First-principles data

DFT (r2SCAN) run on Ca5Rh2Bi in I4/mcm finished: ρλ product along the least favorable axis = 45.8 ×10⁻¹⁶ Ω m², transport spin polarization = -3 %
hybrid DFT (HSE06) run on Bi2FeInO6 in R3 finished: computed E_gap = 3.5 eV
r2SCAN+rVV10 shifted to the HSE06 gap run on Nb3OBr7 in P3m1 finished: computed optical absorption onset relative to E_g = 0.01 eV, E_onset (direct absorption, α = 10/μm) = 1.64 eV, direct absorption coefficient at 589 nm = 4.7 per μm, limiting efficiency of a 0.5-micrometre-thick solar cell based on the direct absorption spectrum = 25.2 %
r2SCAN+rVV10 run on C11H12O7S in P2_1/m finished: effective hole mass along a direction tilted 14° from the c axis = 36 m_e, m* of holes at 14° from the normal to (100) = 42 m_e, effective hole mass parallel to b = 48 m_e